BaSrRu<sub>2</sub>O<sub>6</sub> [Imm2], +1.5% uniaxial strain parallel to [001] | r2SCAN meta-GGA | longest Sr bond length in the first coordination shell 3.166 Å | strain averaged over the two transverse directions -0.456 %
SrPdFeAs<sub>2</sub> [F222], +1.6% uniaxial strain parallel to [001] | DFT (PBEsol) | longest Sr bond length in the first coordination shell 3.511 Å | strain averaged over the two transverse directions -0.498 %